With r2SCAN, we obtain for Yb2MoN4 (Fd-3m, No. 227) a magnetic moment of 0.0 μ_B/atom.
With r2SCAN, we obtain for Cu2PtRuO5 (Cmmm, No. 65) (remark: the magnetic order is undecided) a largest site-resolved magnetic moment of 0.61 μB, a magnetization of 0.00 T and a spin polarization ratio at the Fermi energy (absolute value) of 1 %.